First-principles data

Calculations on the etch step *AlH + *H → AlH2(g) (the Al is an adatom, and takes H from the terrace) on Al(111) at a terrace loading of 3.6 H/nm² (1.10 nm² surface cell) with r²SCAN+rVV10 (remark: not checked against measurements; the open-shell product is less sure) yield a reaction energy (to the separated products) of 1.75 eV and a desorption energy of the gaseous product of 2.47 eV.

With RPBE//rev-vdW-DF2, we obtain for CHCHCHCHCH(a) → CHCHCHCCH(a) + H(a) on the Cu(111) facet (remark: not checked against measurements) a reaction energy (each species adsorbed separately) of 0.33 eV.

Calculations on the surface reaction AlH(CH<sub>3</sub>)<sub>2</sub>I* + ScI<sub>2</sub>* ⟶ AlH(CH<sub>3</sub>)I* + Sc(CH<sub>3</sub>)I<sub>2</sub>* on the Al/Sc-terminated Al<sub>3</sub>Sc(111) slab with rev-vdW-DF2 (remark: this method puts whole depositions too far uphill) yield a reaction energy (each species adsorbed separately) of -0.27 eV.

With optB88-vdW//rev-vdW-DF2, we obtain for the reaction CH3CH* → CH3* + CH* on Mo(110) (remark: not checked against measurements) a reaction energy (each species adsorbed separately) of -0.79 eV.